According to PBEsol (partly with r²SCAN force constants) + T-matrix and Boltzmann transport, a substitutional Gd impurity (GdC) in cubic diamond (C) (q = -1, defect density 1×10²⁰ cm⁻³, without phonon-carrier scattering) (remark: the same calculation in r2SCAN missed its lab check on dopants that give free carriers; from a small supercell, whose images affect the defect strongly) has an average phonon-defect scattering rate at 4 THz due to force-constant changes only of 6.8 ns⁻¹, an average phonon-defect scattering rate at 6 THz due to force-constant changes only of 98 ns⁻¹, an average phonon-defect scattering rate at 8 THz due to force-constant changes only of 870 ns⁻¹, an average phonon-defect scattering rate at 12 THz due to force-constant changes only of 120 ns⁻¹, an average phonon-defect scattering rate at 16 THz due to force-constant changes only of 180 ns⁻¹ and an average phonon-defect scattering rate at 24 THz due to force-constant changes only of 130 ns⁻¹. According to HSE06 (partly with r²SCAN force constants) + T-matrix and Boltzmann transport, Si incorporated on the Ga sublattice (SiGa) in beta-Ga₂O₃ (tetrahedrally coordinated Ga site, charge state +1, free-carrier scattering neglected, defect concentration 1 × 10²⁰ cm⁻³) (remark: the same calculation in r2SCAN missed its lab check on dopants that give free carriers; the defect's scattering is probably a little low) has an average phonon-defect scattering rate at 1.5 THz due to force-constant changes only of 2.1 ns⁻¹, an average phonon-defect scattering rate at 2 THz due to force-constant changes only of 20 ns⁻¹, an average phonon-defect scattering rate at 3 THz due to force-constant changes only of 57 ns⁻¹, an average phonon-defect scattering rate at 4 THz due to force-constant changes only of 60 ns⁻¹ and an average phonon-defect scattering rate at 6 THz due to force-constant changes only of 45 ns⁻¹. At the PBEsol (partly with r²SCAN force constants) + T-matrix and Boltzmann transport level, Sr incorporated on the Ga sublattice (SrGa) in As1 Ga1 (1×10²⁰ cm⁻³ defects in the -1 charge state, Sr displaced from the lattice site on relaxation, without phonon–carrier scattering) (remark: the same calculation in r2SCAN missed its lab check on dopants that give free carriers; the defect's scattering is probably a little low; from a small supercell, whose images affect the defect strongly; rough, as an atom is too loosely held to be harmonic) shows an average phonon-defect scattering rate at 0.5 THz due to force-constant changes only of 0.67 ns⁻¹, an average phonon-defect scattering rate at 1 THz due to force-constant changes only of 270 ns⁻¹, an average phonon-defect scattering rate at 1.5 THz due to force-constant changes only of 99 ns⁻¹, an average phonon-defect scattering rate at 2 THz due to force-constant changes only of 86 ns⁻¹, an average phonon-defect scattering rate at 3 THz due to force-constant changes only of 57 ns⁻¹ and an average phonon-defect scattering rate at 4 THz due to force-constant changes only of 53 ns⁻¹. At the r²SCAN + T-matrix and Boltzmann transport level, B incorporated on the Si sublattice (BSi) in 3C-SiC (q = -1, defect density 1×10²⁰ cm⁻³, without phonon-carrier scattering) (remark: this method missed its lab check on dopants that give free carriers; the defect's scattering is probably a little low) shows an average phonon-defect scattering rate at 2 THz due to force-constant changes only of 0.0043 ns⁻¹, an average phonon-defect scattering rate at 3 THz due to force-constant changes only of 0.029 ns⁻¹, an average phonon-defect scattering rate at 4 THz due to force-constant changes only of 0.13 ns⁻¹, an average phonon-defect scattering rate at 6 THz due to force-constant changes only of 1.1 ns⁻¹, an average phonon-defect scattering rate at 8 THz due to force-constant changes only of 6.1 ns⁻¹ and an average phonon-defect scattering rate at 12 THz due to force-constant changes only of 34 ns⁻¹. At the HSE06 (partly with r²SCAN force constants) + T-matrix and Boltzmann transport level, Ta incorporated on the Zn sublattice (TaZn) in O1 Zn1 (q = +3, defect density 1×10²⁰ cm⁻³, without phonon-carrier scattering) (remark: the same calculation in r2SCAN missed its lab check on dopants that give free carriers; the defect's scattering is probably a little low) shows an average phonon-defect scattering rate at 1.5 THz due to force-constant changes only of 23 ns⁻¹, an average phonon-defect scattering rate at 2 THz due to force-constant changes only of 70 ns⁻¹, an average phonon-defect scattering rate at 3 THz due to force-constant changes only of 110 ns⁻¹ and an average phonon-defect scattering rate at 4 THz due to force-constant changes only of 110 ns⁻¹. According to r²SCAN + T-matrix and Boltzmann transport, Cl incorporated on the N sublattice (ClN) in Al1 N1 (1 x 10^20 uncharged defects per cm³, chlorine relaxed away from the ideal site) (remark: this method missed its lab check; the change in the bonds probably reaches beyond the atoms calculated) has an average phonon-defect scattering rate at 2 THz due to force-constant changes only of 7.8 ns⁻¹, an average phonon-defect scattering rate at 3 THz due to force-constant changes only of 150 ns⁻¹, an average phonon-defect scattering rate at 4 THz due to force-constant changes only of 360 ns⁻¹, an average phonon-defect scattering rate at 6 THz due to force-constant changes only of 100 ns⁻¹, an average phonon-defect scattering rate at 8 THz due to force-constant changes only of 160 ns⁻¹ and an average phonon-defect scattering rate at 12 THz due to force-constant changes only of 200 ns⁻¹. At the r²SCAN + T-matrix and Boltzmann transport level, Zr incorporated on the Ge sublattice (ZrGe) in zincblende GeSi (ordered structure, neutral charge state, off-center Zr, defect concentration 1×10²⁰ cm⁻³) (remark: this method missed its lab check; the real, disordered material conducts heat much less well) shows an average phonon-defect scattering rate at 0.5 THz due to force-constant changes only of 0.041 ns⁻¹, an average phonon-defect scattering rate at 1 THz due to force-constant changes only of 0.70 ns⁻¹, an average phonon-defect scattering rate at 1.5 THz due to force-constant changes only of 4.4 ns⁻¹, an average phonon-defect scattering rate at 2 THz due to force-constant changes only of 25 ns⁻¹, an average phonon-defect scattering rate at 3 THz due to force-constant changes only of 100 ns⁻¹ and an average phonon-defect scattering rate at 4 THz due to force-constant changes only of 67 ns⁻¹. At the r²SCAN + T-matrix and Boltzmann transport level, interstitial Mg in diamond-cubic Ge (Fd-3m) (charge +2, no free-carrier scattering, 1e20 defects/cm³) (remark: this method missed its lab check on dopants that give free carriers) shows an average phonon-defect scattering rate at 0.5 THz due to force-constant changes only of 0.0025 ns⁻¹, an average phonon-defect scattering rate at 1 THz due to force-constant changes only of 0.051 ns⁻¹, an average phonon-defect scattering rate at 1.5 THz due to force-constant changes only of 0.41 ns⁻¹, an average phonon-defect scattering rate at 2 THz due to force-constant changes only of 9.6 ns⁻¹, an average phonon-defect scattering rate at 3 THz due to force-constant changes only of 34 ns⁻¹ and an average phonon-defect scattering rate at 4 THz due to force-constant changes only of 39 ns⁻¹.